First-principles data

r²SCAN+rVV10 predicts that CF₄ in No. 15 has a C44 of 4.1 GPa, a C55 of 4.0 GPa, a C66 of 6.3 GPa, a C15 of 2.1 GPa, a C25 of -1.9 GPa and a C35 of -1.8 GPa.